First-principles data

MnNiIrPt (Pmmm) was studied in r2SCAN+rVV10, where its total magnetic moment per atom equals 1.12 μB/atom.
Within r2SCAN meta-GGA, rhombohedral Mn4ZnS2Te3 (R3m, No. 160) (on the lattice of ZnCd4S2Te3) is found to have a total magnetic moment per atom of 2.00 μB/atom.
tetragonal Tb-Zn-Sn compound TbZnSn2 (P4/nmm, No. 129) was studied in DFT (PBEsol), where its total magnetic moment per atom equals 1.47 μB/atom.
Within TM, cubic Pd-Fe compound Pd7Fe (Fm-3m, No. 225) is found to have a total magnetic moment per atom of 0.75 μB/atom.
cubic Co7Ge (cobalt germanide) (Fm-3m, No. 225) was studied in MS-B86bl, where its total magnetic moment per atom equals 1.37 μB/atom.
Within HISS, tetragonal Nb-Ni compound NbNi (P4/mmm, No. 123) (on the lattice of VNi) is found to have a total magnetic moment per atom of 0.21 μB/atom.
Within DFT-LDA, Heusler GaCo2Ta (-2.4% biaxial strain in the (001) plane) is found to have a total magnetic moment per atom of 0.27 μB/atom.
Within HSE06 hybrid DFT, tetragonal Ti-Rh-Co compound Ti3RhCo2 (P4/mmm, No. 123) (remark: doubtful) is found to have a total magnetic moment per atom of 0.42 μB/atom.